r2SCAN, calibrated predicts that C14 WFe2 (element: Fe) has a δ_IS(⁵⁷Fe) of -0.18 mm/s.
r2SCAN, calibrated predicts that ThFe2SiC [#63] (element: Fe) has a δ_IS(⁵⁷Fe) of 0.11 mm/s.